compound, space group, case, theory, result
SrAg₂GeP, #107, -, PBEsol, electronic density of states near the Fermi level (within about 0.2 eV) 0.213 states/eV per atom; VRH shear modulus G 38.52 GPa; VRH Young's modulus 98.75 GPa; second-order elastic constant C11 127.3 GPa; second-order elastic constant C12 38.56 GPa; second-order elastic constant C13 57.38 GPa
Ag₂AuIn, #160, with the lattice vectors of Ag₂ZnIn, LAK, electronic density of states near the Fermi level (within about 0.2 eV) 0.304 states/eV per atom
Fe6ZnGe, P4/mmm, -0.8% biaxial strain in the (001) plane, PBEsol, electronic density of states near the Fermi level (within about 0.2 eV) 0.581 states/eV per atom; electron spin polarization in an energy window around E_F -2.25 %; maximum spin magnetic moment on a single atom 2.433 μ_B; energy difference ΔE with respect to the unstrained lattice 0.652 meV/atom; mean in-plane stress σ_∥ (positive = tensile) -1.096 GPa
CaPtN, P42/mmc, +1.5% biaxial strain in the (110) plane, r²SCAN+SOC, electronic density of states near the Fermi level (within about 0.2 eV) 0.289 states/eV per atom; energy difference ΔE with respect to the unstrained lattice 2.663 meV/atom; mean in-plane stress σ_∥ (positive = tensile) 1.659 GPa
cubic Laves phase YbCo₂, -, biaxially strained by +3% in the (001) plane, HSE06, electronic density of states near the Fermi level (within about 0.2 eV) 0.385 states/eV per atom; electron spin polarization in an energy window around E_F -17.78 %; maximum spin magnetic moment on a single atom 1.976 μ_B
TaNbAu, #129, -, HSE06, electronic density of states near the Fermi level (within about 0.2 eV) 0.532 states/eV per atom
ScTiP₂, #166, under 15 GPa pressure, HSE06, electronic density of states near the Fermi level (within about 0.2 eV) 0.373 states/eV per atom; average electron speed at the Fermi level 6.005 10⁵ m/s
TaAg₂In, #99, -, r²SCAN, electronic density of states near the Fermi level (within about 0.2 eV) 0.378 states/eV per atom; average electron speed at the Fermi level 5.612 10⁵ m/s; Drude plasma energy ħω_p averaged over directions 4.619 eV; ab-plane unscreened plasma frequency 4.966 eV; unscreened plasma frequency along c 3.829 eV; orientation-averaged ρλ product 14.87 10⁻¹⁶ Ω m²